Simulation summary

amorphous InZnO_x (In/Zn = 1/2), In atom (bonded to 5 O; 3.45 Å from the defect) at an O vacancy holding one H (charge +1; as H on metal; the missing O was bonded to 1 In and 3 Zn; nearest metals Zn at 1.9 Å, Zn at 2.0 Å, In at 2.3 Å, Zn at 2.6 Å and Zn at 3.4 Å) by HSE06 on r2SCAN geometries (remark: such values missed their lab check, which had only other elements; a learned potential made the glass) => ¹¹⁵In C_Q -174 MHz
amorphous InGaO_x (In/Ga = 2/1), In atom (bonded to 5 O; to 6 O without the defect; 2.36 Å from the defect) at interstitial H (charge -1; as a hydroxyl; nearest metals In at 2.4 Å, Ga at 2.4 Å, In at 2.6 Å, In at 2.6 Å and In at 3.1 Å) by LAK on r2SCAN geometries (remark: such values missed their lab check, which had only other elements; a learned potential made the glass; metals trap two of the electrons, and in HSE06 such forms are almost never as stable as charge +1; includes a lasting rearrangement of the glass; the sign means little, as η is near 1) => ¹¹⁵In C_Q 150 MHz
amorphous 2:1:3 indium-gallium-zinc oxide, In atom (bonded to 4 O at 2.04 to 2.10 Å), defect-free, quenched sample 3 by LAK on r2SCAN geometries (remark: such values missed their lab check, which had only other elements; a learned potential made the glass) => ¹¹⁵In C_Q -151 MHz
amorphous 2:1:2 indium-gallium-zinc oxide, In atom (neighbours O at 2.03, 2.07, 2.08 and 2.13 Å; nearest metal In at 3.08 Å; 2.61 Å from the defect) at an O vacancy (charge +2; the missing O was bonded to 1 In and 3 Zn; nearest metals Zn at 1.9 Å, Zn at 2.4 Å, Zn at 2.4 Å, In at 2.6 Å and Zn at 3.1 Å) by r2SCAN (remark: such values missed their lab check, which had only other elements; a learned potential made the glass) => ¹¹⁵In C_Q 398 MHz, asymmetry parameter η of the electric field gradient tensor 0.47
amorphous In-Ga-Zn oxide (In:Ga:Zn = 3:2:1), In atom (bonded to 6 O; 3.71 Å from the defect) at interstitial H (charge -1; as H on metal; nearest metals In at 1.8 Å, Ga at 1.9 Å, Ga at 2.3 Å, In at 2.6 Å and Ga at 3.7 Å) by HSE06 on r2SCAN geometries (remark: such values missed their lab check, which had only other elements; a learned potential made the glass; usually not the lowest form at this charge; includes a lasting rearrangement of the glass; the sign means little, as η is near 1) => ¹¹⁵In C_Q -238 MHz
amorphous InZnO_x (In/Zn = 5/1), In atom (bonded to 6 O; to 5 O without the defect; 2.87 Å from the defect) at an O vacancy holding one H (charge +1; as H on metal; the missing O was bonded to 4 In; nearest metals In at 2.0 Å, In at 2.3 Å, In at 2.5 Å, In at 2.9 Å and Zn at 3.4 Å) by r2SCAN (remark: such values missed their lab check, which had only other elements; a learned potential made the glass) => ¹¹⁵In C_Q -290 MHz, asymmetry parameter η of the electric field gradient tensor 0.12
amorphous 1:4:1 indium-gallium-zinc oxide, In atom (bonded to 5 O; to 6 O without the defect; 2.35 Å from the defect) at an O vacancy (charge +2; the missing O was bonded to 1 In, 2 Ga and 1 Zn; nearest metals Ga at 1.9 Å, Zn at 2.2 Å, In at 2.3 Å, Ga at 2.4 Å and Ga at 3.5 Å) by r2SCAN (remark: such values missed their lab check, which had only other elements; a learned potential made the glass; includes a lasting rearrangement of the glass) => ¹¹⁵In C_Q 92 MHz, asymmetry parameter η of the electric field gradient tensor 0.39
amorphous InGaO_x (In/Ga = 3/1), In atom (bonded to 5 O and 1 H; to 6 O without the defect; 2.06 Å from the defect) at interstitial H (charge -1; as H on metal; nearest metals In at 1.8 Å, In at 2.1 Å, In at 2.8 Å, In at 2.9 Å and In at 3.5 Å) by LAK on r2SCAN geometries (remark: such values missed their lab check, which had only other elements; a learned potential made the glass; usually not the lowest form at this charge) => ¹¹⁵In C_Q 157 MHz
amorphous InGaO_x (In/Ga = 1/5), In atom (with a share of the trapped electrons; neighbours O at 2.14, 2.22, 2.23 and 2.31 Å; nearest metal Ga at 2.74 Å; 2.18 Å from the defect) at an O vacancy (charge 0; the missing O was bonded to 1 In and 2 Ga; nearest metals Ga at 1.6 Å, Ga at 2.1 Å, In at 2.2 Å, Ga at 3.0 Å and Ga at 3.3 Å) by r2SCAN (remark: such values missed their lab check, which had only other elements; a learned potential made the glass) => ¹¹⁵In C_Q -302 MHz, asymmetry parameter η of the electric field gradient tensor 0.27
amorphous In-Zn oxide (In:Zn = 1:1), In atom (bonded to 5 O; 3.71 Å from the defect) at interstitial H (charge -1; as H on metal; nearest metals In at 1.8 Å, In at 1.9 Å, Zn at 2.9 Å, Zn at 3.0 Å and Zn at 3.2 Å) by HSE06 on r2SCAN geometries (remark: such values missed their lab check, which had only other elements; a learned potential made the glass; usually not the lowest form at this charge) => ¹¹⁵In C_Q 139 MHz
amorphous InGaO_x (In/Ga = 1/2), In atom (bonded to 5 O; 3.08 Å from the defect) at an O vacancy holding one H (charge -1; as H on metal; the missing O was bonded to 3 Ga; nearest metals Ga at 1.6 Å, Ga at 2.1 Å, Ga at 2.9 Å, In at 3.1 Å and In at 3.4 Å) by r2SCAN (remark: such values missed their lab check, which had only other elements; a learned potential made the glass; metals trap two of the electrons, and in HSE06 such forms are almost never as stable as charge +1; includes a lasting rearrangement of the glass) => ¹¹⁵In C_Q 189 MHz, asymmetry parameter η of the electric field gradient tensor 0.88
amorphous 2:3:1 indium-gallium-zinc oxide, In atom (bonded to 5 O at 2.05 to 2.25 Å), defect-free, quenched sample 5 by LAK on r2SCAN geometries (remark: such values missed their lab check, which had only other elements; a learned potential made the glass; the sign means little, as η is near 1) => ¹¹⁵In C_Q 179 MHz
amorphous InZnO_x (In/Zn = 2/1), In atom (bonded to 5 O; to 6 O without the defect; 2.44 Å from the defect) at an O vacancy with one H 2.7 Å away (charge -1; as H on metal; the missing O was bonded to 3 In and 1 Zn; the metals nearest to the vacant site are In at 1.5 Å, In at 2.1 Å, Zn at 2.2 Å, In at 2.4 Å and In at 3.7 Å) by LAK on r2SCAN geometries (remark: such values missed their lab check, which had only other elements; a learned potential made the glass; it may ionize in a larger cell; metals trap two of the electrons, and in HSE06 such forms are almost never as stable as charge +1) => ¹¹⁵In C_Q 220 MHz
amorphous 5:1:6 indium-gallium-zinc oxide, In atom (bonded to 6 O; 2.52 Å from the defect) at interstitial H (charge -1; as a hydroxyl; nearest metals Zn at 2.2 Å, Zn at 2.4 Å, In at 2.5 Å, Zn at 2.7 Å and In at 2.7 Å) by LAK on r2SCAN geometries (remark: such values missed their lab check, which had only other elements; a learned potential made the glass; it may ionize in a larger cell; metals trap two of the electrons, and in HSE06 such forms are almost never as stable as charge +1) => ¹¹⁵In C_Q 156 MHz
amorphous In-Ga-Zn oxide (In:Ga:Zn = 10:1:1), In atom (bonded to 6 O; 3.56 Å from the defect) at interstitial H (charge -1; as H on metal; nearest metals In at 1.8 Å, Zn at 2.7 Å, In at 2.9 Å, In at 3.3 Å and Ga at 3.3 Å) by LAK on r2SCAN geometries (remark: such values missed their lab check, which had only other elements; a learned potential made the glass; the structure isn't a minimum in HSE06; usually not the lowest form at this charge) => ¹¹⁵In C_Q -231 MHz
amorphous-phase In$_2$O$_3$, In atom (neighbours O at 2.07, 2.08, 2.12, 2.17 and 2.21 Å; nearest metal In at 3.12 Å; 2.23 Å from the defect) at an O vacancy (charge +2; the missing O was bonded to 3 In; nearest metals In at 2.0 Å, In at 2.1 Å, In at 2.2 Å, In at 3.4 Å and In at 3.6 Å) by r2SCAN (remark: such values missed their lab check, which had only other elements; a learned potential made the glass) => ¹¹⁵In C_Q -147 MHz, asymmetry parameter η of the electric field gradient tensor 0.20